Calculated properties

Formula; System; Theory; Remark; Result
clean Rh(111); S atom (bonded to H and C, and to 2 Rh of the surface) of intact adsorbed MeSH, adsorbed at a surface density of 1.01 × 10¹⁴ per cm²; PBEsol ΔSCF on r²SCAN+rVV10 geometries; "not checked against measurements; at best metastable, as a reacted form is lower"; core-level S 2p3/2 binding-energy shift (relative to S bonded to H and C in gaseous MeSH, after adding the adsorbate-free surface's work function) -0.10 eV
gaseous C2H5I; name: iodoethane; binary-encounter-Bethe (BEB) theory on G0W0 levels//ωB97X-D3(BJ); this method missed its lab check; peak total electron-impact ionisation cross-section 11.6 Å²
dissociation of adsorbed AlFI2 into AlI2* and F* on Al-terminated Ni2Al3(10-11); -; harmonic transition-state theory on optB88-vdW//rev-vdW-DF2; the same calculation in rev-vdW-DF2 missed its lab check on barriers; "200 °C forward rate constant, log10(k/s⁻¹) 7.1; 300 °C forward rate constant, log10(k/s⁻¹) 8.1; 400 °C forward rate constant, log10(k/s⁻¹) 8.8; log10 of the reverse reaction rate per site in s⁻¹ at unit coverages and 300 °C 9.9; log10 of the reactive sticking coefficient at 300 °C 0.0"
β-Si3N4(0001) surface with 6.0 NH2 and 6.0 NH groups per nm²; etch step (*N)2(*NH)Si(NH2) + HF(g) + H2O(g) → (*N)2(*NH)SiF + H2O(g) + NH3(g) (HF replacing NH2, with H2O as the proton's relay), in-plane supercell area: 1.50 nm2; transition-state theory on ωB97M-V//r²SCAN+rVV10 with a CCSD(T) cluster correction; "r2SCAN+rVV10 missed its lab check on barriers; a lower path may exist"; "log10 of the rate coefficient in s⁻¹ for crossing the activation barrier from the adsorbed state, 25 °C -7.6; log10 of the rate coefficient in s⁻¹ for crossing the activation barrier from the adsorbed state, 250 °C 1.5; log10 of the rate coefficient in s⁻¹ for crossing the activation barrier from the adsorbed state, 600 °C 6.3"
the reaction N2H4* → 2 NH2* on Mo(321) precovered with 9.0 CO per nm²; 1.11 nm² cell; harmonic transition-state theory on optB88-vdW//rev-vdW-DF2; "the same calculation in rev-vdW-DF2 missed its lab check on clean surfaces' barriers; the layer rearranges into a lower form than its reference; the layer has a lower arrangement that the search missed; counts from the reactant's rearranged layer; the search may have missed a lower arrangement of the layer"; "200 °C forward rate constant, log10(k/s⁻¹) 10.2; 300 °C forward rate constant, log10(k/s⁻¹) 10.8; 400 °C forward rate constant, log10(k/s⁻¹) 11.2"
a-In–Ga–Zn–O with cation ratio In:Ga:Zn = 3:2:1; "In atom (with a share of the trapped electrons; neighbours O at 2.12, 2.21, 2.22 and 2.34 Å; H at 2.11 Å; nearest metal Ga at 2.53 Å; 1.82 Å from the defect) at an O vacancy holding one H (charge -1; as H on metal; the missing O was bonded to 2 In and 1 Ga; nearest metals Ga at 1.7 Å, In at 1.8 Å, In at 2.2 Å, Ga at 3.1 Å and Ga at 3.4 Å)"; LAK on r²SCAN geometries; "such values missed their lab check, which had only other elements; a learned potential made the glass; it may ionize in a larger cell; metals trap two of the electrons, and in HSE06 such forms are almost never as stable as charge +1"; "quadrupole coupling constant C_Q of ¹¹⁵In -309 MHz; quadrupolar asymmetry 0.65"
HfO2 on In3GaZn2O8 (both amorphous); "added O atom (bonded to 3 Hf at 2.08 to 2.27 Å; 2.7 Å into the amorphous HfO2 from the interface) at interstitial O (charge -2; 2.7 Å into the amorphous HfO2 from the interface) in a stack"; HSE06 ΔSCF; "atoms' shifts narrowly missed their lab check; one small model of the interface; includes a wider rearrangement of the stack; atoms move off their sites"; O 1s CLS vs. mean BE inside defect-free a-HfO2 -0.52 eV
an extra Rh atom in amorphous GeSe2; charge 0, mean over cells' lowest sites; DD-PBE0 on r²SCAN geometries; "not checked against measurements; a learned potential made the glass; the guest binds to a flaw of the glass in some cells; an electronic state is unsure"; solution energy relative to a free Rh atom -5.73 eV